Ga substituting for Pt (site 3 of 5) in RuPt12Pd3 in P4/mmm (1 in 24) was studied in r2SCAN, where its substitution energy equals -1.66 eV.